DFT results

HfO2/SiO2 gate stack on Si(001), Si atom (bonded to 4 Si at 2.36 to 2.39 Å; 5.6 Å from the defect's centre; 1.8 Å into the Si from the Si/SiO2 interface at the channel's upper face) at interstitial H (charge -1; 1.4 Å into the amorphous SiO2 from the Si/SiO2 interface at the channel's upper face) in a stack by r2SCAN ΔSCF on HSE06 geometries (remark: atoms' shifts narrowly missed their lab check; one small model of the interface; the frozen core made Si's shifts 12% too large in test molecules) -> ΔBE (Si 2p, same atom, with defect minus without) -0.28 eV
HfO2 (monoclinic, (001) orientation) on SiO2 (amorphous), Si atom (bonded to 4 O at 1.60 to 1.64 Å; 7.7 Å from the defect's centre; 4.8 Å into the amorphous SiO2 from the other interface) at interstitial H (charge +1; 1.3 Å into the amorphous SiO2 from the interface) in a stack by HSE06 ΔSCF (remark: atoms' shifts narrowly missed their lab check; one small model of the interface; the frozen core made Si's shifts 12% too large in test molecules) -> Si 2p core-electron binding energy shift (ΔCEBE), zeroed at the interior average of the amorphous SiO2 film without the defect -0.09 eV
Si0.5Ge0.5 biaxially strained to match the underlying Si(001) substrate, Si atom (bonded to 2 Si at 2.33 Å and 2 Ge at 2.38 to 2.39 Å; 2.7 Å from the defect's centre; 7.8 Å into the Si0.5Ge0.5 from the interface) at interstitial H (charge -1; 7.5 Å into the Si0.5Ge0.5 from the interface) in a stack by PBEsol ΔSCF on HSE06 geometries (remark: atoms' shifts narrowly missed their lab check; one small model of the interface; the frozen core made Si's shifts 12% too large in test molecules) -> ΔBE (Si 2p, same atom, with defect minus without) -0.35 eV, initial-state component of the Si 2p CLS vs. the same atom in the defect-free cell -0.33 eV, final-state relaxation contribution to the Si 2p BE shift vs. the same atom with no defect -0.02 eV
amorphous SiO2 between Pt(111) electrodes, Si atom (bonded to 4 O at 1.59 to 1.66 Å; 5.0 Å into the amorphous SiO2 from the electrode's outer plane) in a stack by PBEsol ΔSCF on r2SCAN geometries (remark: atoms' shifts narrowly missed their lab check; one small model of the interface; the stack has a lower, rebuilt form; the shift's zero is unsure by a few tenths of an eV; the frozen core made Si's shifts 12% too large in test molecules) -> Si 2p BE shift (reference: mean peak position in amorphous SiO2, 3–5.5 Å from the metal) 0.17 eV, initial-state Si 2p core-level BE shift (zero at the mean line 3–5.5 Å from the metal in amorphous SiO2) -0.18 eV, total minus initial-state Si 2p core-level shift (both relative to the mean line in amorphous SiO2 at 3 to 5.5 Å from the metal) 0.35 eV
SiO2/Si(001) system with nitrogen incorporation, Si atom (bonded to 2 N at 1.71 to 1.72 Å and 2 Si at 2.32 to 2.37 Å; bonded to the added N; 1.3 Å into the Si from the interface) at a regular Si-Si bond with added N (charge -1; 1.0 Å into the Si from the interface) in a stack by r2SCAN ΔSCF on HSE06 geometries (remark: atoms' shifts narrowly missed their lab check; one small model of the interface; the frozen core made Si's shifts 12% too large in test molecules) -> Si 2p CLS vs. the average BE inside defect-free Si 0.27 eV
Si4O5N2/Si(001) interface, Si atom (bonded to 1 F at 1.62 Å and 3 Si at 2.34 to 2.46 Å; bonded to the added F; 1.2 Å into the Si from the interface) at an O vacancy with added 2 F (charge 0; 1.5 Å into the amorphous Si4O5N2 from the interface) in a stack by PBEsol ΔSCF on HSE06 geometries (remark: atoms' shifts narrowly missed their lab check; one small model of the interface; the frozen core made Si's shifts 12% too large in test molecules) -> Si 2p CLS vs. the average BE inside defect-free Si 1.07 eV, silicon 2p chemical shift excluding final-state screening, referred to the average photoemission line inside the Si without the defect 0.77 eV, Si 2p XPS shift, screening part (ref. average peak position inside defect-free silicon) 0.30 eV
4H-SiC(1-100)/SiO2 interface structure, Si atom (bonded to 4 O at 1.57 to 1.71 Å; 3.2 Å from the defect's centre; 2.0 Å into the amorphous SiO2 from the interface) at a Si dangling bond (backed by three C) (charge +1; 0.6 Å into the 4H-SiC from the interface) in a stack by HSE06 ΔSCF (remark: atoms' shifts narrowly missed their lab check; one small model of the interface; the frozen core made Si's shifts 12% too large in test molecules) -> ΔBE (Si 2p, same atom, with defect minus without) 1.27 eV
SiO2 on (1-100)-oriented GaN, Si atom (bonded to 3 O at 1.62 to 1.65 Å and 1 Si at 2.41 Å; 1.3 Å from the defect's centre; 3.6 Å into the amorphous SiO2 from the interface) at an O vacancy (charge 0; 4.3 Å into the amorphous SiO2 from the interface) in a stack by HSE06 ΔSCF (remark: atoms' shifts narrowly missed their lab check; one small model of the interface; the frozen core made Si's shifts 12% too large in test molecules) -> Si 2p core-electron binding energy shift (ΔCEBE), zeroed at the interior average of the amorphous SiO2 film without the defect -0.78 eV